{"formula": "W2Mo2Se7Te", "sg": "Cm", "case": "+1.5% biaxial strain in the (100) plane", "xc": "GFN1-xTB (tight binding)", "remark": "doubtful: it relaxed to a cell whose proportions differ from the given one's by over 8%", "strain energy per atom [meV per atom]": 4.322, "average in-plane stress (σxx + σyy)/2 (tensile > 0) [GPa]": 2.338}
{"formula": "ordered Ge0.5Si2.5N4", "sg": "I-4", "case": "-1% uniaxial strain along [110]", "xc": "PET-MAD-S 1.6 (machine-learned potential)", "strain energy per atom [meV per atom]": 1.132, "axial stress under uniaxial loading (tensile positive) [GPa]": -3.771}
{"formula": "Na2HCl", "sg": "R-3m", "case": "-1.6% biaxial strain in the (0001) plane", "xc": "r²SCAN", "strain energy per atom [meV per atom]": 2.410, "average in-plane stress (σxx + σyy)/2 (tensile > 0) [GPa]": -0.919}
{"formula": "Ti3Ta3C4Si2", "sg": "P3m1", "case": "+4.5% biaxial strain in the (10-10) plane, other dimensions held", "xc": "SevenNet-0 (machine-learned potential)", "strain energy per atom [meV per atom]": 64.42, "average in-plane stress (σxx + σyy)/2 (tensile > 0) [GPa]": 16.59}
{"formula": "Sn3GeSi2", "sg": "P3m1", "case": "-1% biaxial strain in the (10-10) plane", "xc": "PBE", "strain energy per atom [meV per atom]": 2.206, "average in-plane stress (σxx + σyy)/2 (tensile > 0) [GPa]": -1.159}
{"formula": "ordered Hf0.75Ti0.25C", "sg": "Cmmm", "case": "+1.5% shear strain between [010] and [100]", "xc": "PET-MAD-S 1.6 (machine-learned potential)", "strain energy per atom [meV per atom]": 1.354, "stress in shear [GPa]": 2.449}
{"formula": "Fe3Co4PtPd4", "sg": "Pmm2", "case": "-1.5% biaxial strain in the (010) plane", "xc": "MACE-MPA-0 (machine-learned potential)", "strain energy per atom [meV per atom]": 4.716, "average in-plane stress (σxx + σyy)/2 (tensile > 0) [GPa]": -3.856}
{"formula": "Fe2GaAs", "sg": "P21", "case": "+2% biaxial strain in the (001) plane, other dimensions held", "xc": "MACE-MPA-0 (machine-learned potential)", "strain energy per atom [meV per atom]": 7.804, "average in-plane stress (σxx + σyy)/2 (tensile > 0) [GPa]": 4.598}
{"formula": "Ta2O5", "sg": "Pmmn", "case": "+1.5% uniaxial strain along [010]", "xc": "PET-OMAD-S (machine-learned potential)", "remark": "doubtful", "strain energy per atom [meV per atom]": 2.338, "axial stress under uniaxial loading (tensile positive) [GPa]": 3.672}
{"formula": "K2PtH6", "sg": "Fm-3m", "case": "+2.4% biaxial strain in the (110) plane", "xc": "PET-OMat-S (machine-learned potential)", "strain energy per atom [meV per atom]": 1.617, "average in-plane stress (σxx + σyy)/2 (tensile > 0) [GPa]": 0.682}
{"formula": "ordered Hf0.5Ti0.5C", "sg": "C2/m", "case": "+3.6% biaxial strain in the (100) plane", "xc": "r²SCAN", "remark": "doubtful", "strain energy per atom [meV per atom]": 46.97}
{"formula": "Li5AgO2S", "sg": "P4/mmm", "case": "-1.5% uniaxial strain along [100]", "xc": "PBEsol", "strain energy per atom [meV per atom]": 1.022, "axial stress under uniaxial loading (tensile positive) [GPa]": -1.443}
{"formula": "Ga2Al3As4Sb", "sg": "R3m", "case": "+3.6% biaxial strain in the (10-10) plane, other dimensions held", "xc": "GFN1-xTB (tight binding)", "strain energy per atom [meV per atom]": 24.42, "average in-plane stress (σxx + σyy)/2 (tensile > 0) [GPa]": 4.294}
{"formula": "Ga2AlN2As", "sg": "P3m1", "case": "+1.2% uniaxial strain along [11-20]", "xc": "MACE-MPA-0 (machine-learned potential)", "strain energy per atom [meV per atom]": 0.705, "axial stress under uniaxial loading (tensile positive) [GPa]": 1.310}
{"formula": "WGeSi", "sg": "Amm2", "case": "-1% uniaxial strain along [010]", "xc": "PBE", "strain energy per atom [meV per atom]": 1.829, "axial stress under uniaxial loading (tensile positive) [GPa]": -4.020}
{"formula": "NiSe", "case": "2D sheet, +2% biaxial strain in its plane", "xc": "PET-OMAD-S (machine-learned potential)", "strain energy per atom [meV per atom]": 1.894, "average in-plane stress σ2D (+ tensile, − compressive) [N/m]": 0.437}
{"formula": "GeSc2Se2Te2", "sg": "Imm2", "case": "-2% uniaxial strain along [001]", "xc": "PBE", "strain energy per atom [meV per atom]": 3.442, "axial stress under uniaxial loading (tensile positive) [GPa]": -2.142}
{"formula": "PbSiGe2", "sg": "P-4m2", "case": "+1.5% shear strain between [100] and [001]", "xc": "PET-MAD-S 1.6 (machine-learned potential)", "strain energy per atom [meV per atom]": 0.728, "stress in shear [GPa]": 0.561}
{"formula": "InSbSeTe2", "sg": "R3m", "case": "-1.5% biaxial strain in the (0001) plane", "xc": "PBE+D3(BJ)", "strain energy per atom [meV per atom]": 3.060, "average in-plane stress (σxx + σyy)/2 (tensile > 0) [GPa]": -1.151}
{"formula": "ordered Ga0.25Al0.75N", "sg": "Cm", "case": "+2.4% biaxial strain in the (001) plane, other dimensions held", "xc": "PBEsol", "strain energy per atom [meV per atom]": 16.95, "average in-plane stress (σxx + σyy)/2 (tensile > 0) [GPa]": 10.25}
{"formula": "cubic antiperovskite Ca3SnO", "case": "+1.5% biaxial strain in the (001) plane, other dimensions held", "xc": "PBE", "strain energy per atom [meV per atom]": 3.948, "average in-plane stress (σxx + σyy)/2 (tensile > 0) [GPa]": 1.840}
{"formula": "3C-SiC", "sg": "F-43m", "case": "+4.5% biaxial strain in the (001) plane, other dimensions held", "xc": "Tersoff (force field)", "strain energy per atom [meV per atom]": 62.91, "average in-plane stress (σxx + σyy)/2 (tensile > 0) [GPa]": 19.72}
{"formula": "Fe2Co3Pt3", "sg": "P-4m2", "case": "-0.8% biaxial strain in the (001) plane", "xc": "CHGNet 0.3.0 (machine-learned potential)", "strain energy per atom [meV per atom]": 0.257, "average in-plane stress (σxx + σyy)/2 (tensile > 0) [GPa]": -0.384}
{"formula": "ScTaO4", "sg": "P21/c", "case": "-3.6% biaxial strain in the (001) plane", "xc": "PBE", "strain energy per atom [meV per atom]": 28.96, "average in-plane stress (σxx + σyy)/2 (tensile > 0) [GPa]": -10.17}
{"formula": "Mg2ZnO3", "sg": "P-6m2", "case": "+2.4% uniaxial strain along [1-100]", "xc": "MACE-MPA-0 (machine-learned potential)", "strain energy per atom [meV per atom]": 1.682, "axial stress under uniaxial loading (tensile positive) [GPa]": 2.019}
{"formula": "SiO2", "sg": "P1", "case": "+1% biaxial strain in the (001) plane", "xc": "PBEsol", "strain energy per atom [meV per atom]": 0.768, "average in-plane stress (σxx + σyy)/2 (tensile > 0) [GPa]": 0.857}
{"formula": "GaAlNP", "sg": "P3m1", "case": "+2% uniaxial strain along [0001]", "xc": "PBEsol", "strain energy per atom [meV per atom]": 4.197, "axial stress under uniaxial loading (tensile positive) [GPa]": 4.523}
{"formula": "TaMo5", "sg": "Cmmm", "case": "+2% biaxial strain in the (001) plane", "xc": "EAM (force field)", "strain energy per atom [meV per atom]": 17.15, "average in-plane stress (σxx + σyy)/2 (tensile > 0) [GPa]": 8.416}
{"formula": "ordered Ge0.25Si0.75O2", "sg": "Cmmm", "case": "+2.25% shear strain between [010] and [001]", "xc": "LDA", "strain energy per atom [meV per atom]": 2.529, "stress in shear [GPa]": 4.425}
{"formula": "NiSi2", "sg": "Fm-3m", "case": "+3% biaxial strain in the (110) plane, other dimensions held", "xc": "PBEsol", "remark": "doubtful", "strain energy per atom [meV per atom]": 23.61}
{"formula": "graphite (C)", "sg": "P63/mmc", "case": "+0.5% biaxial strain in the (0001) plane", "xc": "optB88-vdW", "strain energy per atom [meV per atom]": 1.609, "average in-plane stress (σxx + σyy)/2 (tensile > 0) [GPa]": 5.827}
{"formula": "ZrS3", "sg": "P21/m", "case": "+2% biaxial strain in the (001) plane, other dimensions held", "xc": "MACE-MPA-0+D3(BJ) (machine-learned potential)", "strain energy per atom [meV per atom]": 7.353, "average in-plane stress (σxx + σyy)/2 (tensile > 0) [GPa]": 2.706}